- hexagonal intermetallic RhCu (P-6m2): DFT (LDA) net magnetic moment μ 0.14 μ_B/atom
- CaCu5-type GdCo5, under uniaxial strain of -3% in the [0001] direction: WC net magnetic moment μ 2.34 μ_B/atom; vs observed: unstrained GdCo5 (hexagonal, P6/mmm): saturation moment per atom 0.2 μB (0 K)
- Na2Ni2Si2O7 (Ama2): PBE+U net magnetic moment μ 0.31 μ_B/atom
- MnO (P42/mmc): DFT-r2SCAN (remark: not the ground state) net magnetic moment μ 1.78 μ_B/atom
- dhcp cobalt metal: DFT-PBEsol net magnetic moment μ 1.58 μ_B/atom; vs observed: Co (fcc, Fm-3m): saturation moment per atom 1.7 μB (approximate value)
- monoclinic yttrium chromium germanide Y2Cr3Ge5 (C2/c): DFT-PBE net magnetic moment μ 0.00 μ_B/atom
- cubic intermetallic Ce3Tl (Pm-3m), under biaxial strain of +3% in the (001) plane, other dimensions fixed: DFT-r2SCAN net magnetic moment μ 1.25 μ_B/atom
- rhombohedral intermetallic WNb2Mo3Co7 (R3m): DFT-PBEsol net magnetic moment μ 0.13 μ_B/atom